## CH3C(CH2)CH2* → CH3C(CH)CH2* + H* on Mo(110)
RPBE//rev-vdW-DF2 results
remark: not checked against measurements
reaction energy relative to isolated adsorbed species, without coadsorbate interactions: -0.36 eV

## H-terminated Si(100)-(2×1), one H per dimer atom, etch step (*Si)SiCl3 → *SiCl + SiCl2(g) (SiCl2 leaving; once the site has reacted with 2 HCl), 1.18 nm² surface cell
rev-vdW-DF2//r²SCAN+rVV10 results
remark: r2SCAN+rVV10 missed its lab check on desorption
reaction energy including product desorption: 1.60 eV
E_des(product): 0.37 eV

## amorphous SiO2 film surface with an areal OH density of 4.1/nm², reaction [C4H9O3P]H* + HfCp(NMe2)3 → [C4H9O3P]Hf(C5H5)(NMe2)2* + HNMe2 (HfCp(NMe2)3 = (cyclopentadienyl)tris(dimethylamido)hafnium) at a full inhibitor layer of butylphosphonic acid (bound by BuPO3H2 + OH* → PC4H10O3* + H2O; 3.4 per nm²), 1.45 nm² supercell
HSE06-D3(BJ)//r²SCAN+rVV10 results
remark: not checked against measurements; one patch of a glass that a learned potential made; the slab has a lower form
E(adsorbed products) − E(separated reactants): -1.91 eV
overall reaction energy, separated reactants to separated products: -1.54 eV

## RhH(PF3)4* → RhH(PF3)3* + PF3* on Rh(111)
optB88-vdW//rev-vdW-DF2 results
remark: this method puts whole depositions too far uphill; an adsorbed state has a lower form, perhaps behind a barrier
reaction energy relative to isolated adsorbed species, without coadsorbate interactions: -2.44 eV